Calculated properties

r2SCAN meta-GGA run on Al3Ir2NiTiHf2 in Amm2 finished: magnitude of the Ti quadrupole coupling constant = 22.3 MHz, highest zero-field quadrupole resonance frequency of the Ti nuclei = 4.74 MHz, Ni-site Vzz = 3.21 ×10²¹ V/m², η of the EFG at Ni = 0.07, magnitude of the Ni quadrupole coupling constant = 12.6 MHz, highest zero-field quadrupole resonance frequency of the Ni nuclei = 6.29 MHz
r2SCAN meta-GGA run on Ca4Pd2Cu in Cm finished: formation energy = -0.42 eV atom⁻¹
r2SCAN+rVV10 shifted to the HSE06 gap run on BiTlRb2 in P2_1/m finished: n at 589 nm along the indicatrix axis 41° from the crystallographic c axis = 1.76, n(589 nm) at 21° from the a axis = 3.34, index of refraction along b at a wavelength of 589 nm = 3.93
r2SCAN+rVV10 run on Rb3Sb2Br9 in P2_1/c finished: computed direct band gap = 2.41 eV, bandgap calculated with spin–orbit coupling (SOC) = 2.17 eV [experiment: Rb3Sb2Br9 (P-3m1): optical gap = 2.48 eV]
GW (G₀W₀@r2SCAN) run on PdSmKO3 in C2/m (remark: 4f levels left out) finished: computed direct band gap = 2.84 eV, quasiparticle renormalization factor Z at the VBM = 0.73, quasiparticle residue at the bottom of the conduction band = 0.75
r2SCAN meta-GGA run on Zn4Au3Pt2 in C2/m finished: imaginary part of the interband dielectric function at 0.5 eV = 56, imaginary part of the interband dielectric function at 0.75 eV = 33, imaginary part of the interband dielectric function at 1 eV = 29, imaginary part of the interband dielectric function at 1.25 eV = 23, imaginary part of the interband dielectric function at 1.5 eV = 15, imaginary part of the interband dielectric function at 2 eV = 11
r2SCAN+rVV10 run on ordered Sr0.5Ca0.5Te0.5Se0.5 in R3m finished: magnitude of the Ca quadrupole coupling constant = 0.249 MHz, highest zero-field quadrupole resonance frequency of the Ca nuclei = 0.053 MHz, Te-site Vzz = 4.00 ×10²¹ V/m², η of the EFG at Te = 0.00, Se-site Vzz = -2.40 ×10²¹ V/m², η of the EFG at Se = 0.00
r2SCAN+rVV10 run on K2LiAsBr6 in R-3 finished: bromine 4p band centre (filled states only, valence band top at zero) = -1.59 eV
r2SCAN+U+rVV10 shifted to the HSE06 gap run on Fe2AgCsBr8 in P-3 finished: static refractive index n(0) = 2.03, clamped-ion dielectric permittivity ε(∞) = 4.12, RI at 589 nm = 2.25, long-wavelength birefringence = 0.030, Δn at 589 nm = 0.087, direct absorption onset at α = 1 μm⁻¹ = 2.48 eV
r2SCAN meta-GGA run on CuNi6Fe in P-6m2 finished: NN Ni–Ni separation = 2.45 Å, first-neighbor distance r(Ni–Cu) = 2.48 Å, first-neighbor distance r(Fe–Ni) = 2.49 Å
r2SCAN meta-GGA run on NbTi2Y in P4/mmm finished: net spin moment = 0.00 μB per atom
r2SCAN+U+rVV10 run on Ni(NH3)2C2O4 in C2/c finished: mean Bader effective charge QB of Ni = 1.32 e, mean Bader effective charge QB of C = 1.73 e, mean Bader effective charge QB of O = -1.25 e, mean Bader effective charge QB of N = -1.18 e, mean Bader effective charge QB of H = 0.43 e